DFT results

gaseous Cu(OEt), name: ethoxocopper
functional: ωB97M-V without VV10//ωB97X-D3(BJ)
dipole moment: 3.80 D

an isolated pair of neutral S and Cu atoms, lowest electronic state found, positive if the Cu end is positive
functional: scalar-relativistic r2SCAN
dipole moment (0.2 Å apart): 0.59 D
dipole moment (0.25 Å apart): 0.34 D
dipole moment (0.3 Å apart): -3.68 D
dipole moment (0.35 Å apart): -2.66 D
dipole moment (0.4 Å apart): -2.63 D
dipole moment (0.45 Å apart): -2.48 D

gaseous Mo(PhEt)(CO)2, name: dicarbonyl(ethylbenzene)molybdenum
functional: ωB97M-V without VV10//ωB97X-D3(BJ)
dipole moment: 4.11 D

gaseous Fe(tmeda)(hfac)2, from the crystal with space group P21/c, 4 formula units per primitive cell
functional: rev-vdW-DF2
dipole moment: 7.99 D
mean Fe-O bond length: 2.013 Å
mean Fe-N bond length: 2.267 Å

Co–I pair (neutral atoms, isolated), lowest electronic state found, positive if the I end is positive
functional: scalar-relativistic r2SCAN
dipole moment (0.7 Å apart): -0.11 D
dipole moment (0.8 Å apart): 1.28 D
dipole moment (0.9 Å apart): -0.33 D
dipole moment (1 Å apart): -0.89 D
dipole moment (1.1 Å apart): -0.42 D
dipole moment (1.2 Å apart): 0.09 D

gaseous SnCl2(NCMe), NCMe: acetonitrile
functional: PBE0-D3(BJ)
dipole moment: 3.56 D
HOMO energy: -7.40 eV
theoretical HOMO-LUMO gap: 5.46 eV
zero-point energy: 126.6 kJ/mol
standard entropy at 298 K: 423 J/(mol K)
harmonic wavenumber of the strongest infrared band: 305 cm-1

an isolated pair of neutral K and La atoms, lowest electronic state found, positive if the La end is positive
functional: scalar-relativistic r2SCAN
dipole moment (0.6 Å apart): -1.06 D
dipole moment (0.7 Å apart): -1.15 D
dipole moment (0.8 Å apart): 0.50 D
dipole moment (0.9 Å apart): 1.76 D
dipole moment (1 Å apart): 2.86 D
dipole moment (1.1 Å apart): 3.54 D

gaseous RhCp(vtms)(CO), vtms: vinyltrimethylsilane
functional: PBE0-D3(BJ)
dipole moment: 1.80 D
HOMO energy: -5.88 eV
theoretical HOMO-LUMO gap: 5.12 eV
zero-point energy: 653.3 kJ/mol
standard entropy at 298 K: 555 J/(mol K)
harmonic wavenumber of the strongest infrared band: 2088 cm-1

gaseous AsH2Br
functional: PBE0-D3(BJ)
dipole moment: 1.82 D
HOMO energy: -7.65 eV
theoretical HOMO-LUMO gap: 5.87 eV
zero-point energy: 42.5 kJ/mol
standard entropy at 298 K: 280 J/(mol K)
harmonic wavenumber of the strongest infrared band: 2180 cm-1

gaseous TiCl(NMe2)3
functional: PBE0-D3(BJ)
dipole moment: 3.42 D
HOMO energy: -6.52 eV
theoretical HOMO-LUMO gap: 5.70 eV
zero-point energy: 647.8 kJ/mol
standard entropy at 298 K: 542 J/(mol K)
harmonic wavenumber of the strongest infrared band: 2982 cm-1

gaseous Ru(acac)3, from the crystal with space group P21/c, 4 formula units per primitive cell, an ordered model of a disordered crystal
functional: rev-vdW-DF2
dipole moment: 0.63 D
lowest harmonic wavenumber: 27 cm-1
mean Ru-O bond length: 2.002 Å

gaseous [Zn(nPr)2]2
functional: PBE0-D3(BJ)
dipole moment: 0.34 D
HOMO energy: -6.56 eV
theoretical HOMO-LUMO gap: 5.98 eV
zero-point energy: 978.3 kJ/mol
standard entropy at 298 K: 667 J/(mol K)
harmonic wavenumber of the strongest infrared band: 3096 cm-1

Na–Tc pair (neutral atoms, isolated), lowest electronic state found, positive if the Tc end is positive
functional: scalar-relativistic r2SCAN
dipole moment (0.5 Å apart): 0.83 D
dipole moment (0.6 Å apart): 1.69 D
dipole moment (0.7 Å apart): 1.29 D
dipole moment (0.8 Å apart): -0.44 D
dipole moment (0.9 Å apart): -1.60 D
dipole moment (1 Å apart): -1.70 D

gaseous PtOF2, name: difluorooxoplatinum
functional: ωB97M-V without VV10//ωB97X-D3(BJ)
dipole moment: 0.50 D

gaseous SiCl3, name: silicon trichloride
functional: ωB97M-V without VV10//ωB97X-D3(BJ)
dipole moment: 0.65 D

gaseous Si(nPr)(NMe2)3
functional: PBE0-D3(BJ)
dipole moment: 0.29 D
HOMO energy: -5.72 eV
theoretical HOMO-LUMO gap: 5.46 eV
zero-point energy: 901.8 kJ/mol
standard entropy at 298 K: 580 J/(mol K)
harmonic wavenumber of the strongest infrared band: 1021 cm-1

gaseous Nb(NtBu)(NEt2)2, name: (tert-butylimido)bis(diethylamido)niobium
functional: ωB97M-V without VV10//ωB97X-D3(BJ)
dipole moment: 2.18 D

gaseous HfI3
functional: ωB97X-D3(BJ)
dipole moment: 0.01 D

Cl–Cr pair (neutral atoms, isolated), lowest electronic state found, positive if the Cr end is positive
functional: scalar-relativistic r2SCAN
dipole moment (0.2 Å apart): -3.87 D
dipole moment (0.25 Å apart): -3.03 D
dipole moment (0.3 Å apart): -3.31 D
dipole moment (0.35 Å apart): -3.04 D
dipole moment (0.4 Å apart): -0.04 D
dipole moment (0.45 Å apart): 3.63 D

gaseous RhCl3
functional: ωB97X-D3(BJ)
remark: a ground state's spin is unsure
dipole moment: 2.44 D

H–Zn pair (neutral atoms, isolated), lowest electronic state found, positive if the Zn end is positive
functional: scalar-relativistic r2SCAN
dipole moment (0.6 Å apart): -0.68 D
dipole moment (0.7 Å apart): -0.74 D
dipole moment (0.8 Å apart): -0.74 D
dipole moment (0.9 Å apart): -0.67 D
dipole moment (1 Å apart): -0.57 D
dipole moment (1.1 Å apart): -0.43 D

gaseous TiEtCl3
functional: PBE0-D3(BJ)
dipole moment: 2.09 D
HOMO energy: -8.25 eV
theoretical HOMO-LUMO gap: 5.29 eV
zero-point energy: 178.3 kJ/mol
standard entropy at 298 K: 412 J/(mol K)
harmonic wavenumber of the strongest infrared band: 501 cm-1

gaseous Ir(C2H4)(acac), acac: acetylacetonate
functional: ωB97X-D3(BJ)
dipole moment: 2.60 D

gaseous CoOI, name: iodooxocobalt
functional: ωB97M-V without VV10//ωB97X-D3(BJ)
dipole moment: 0.26 D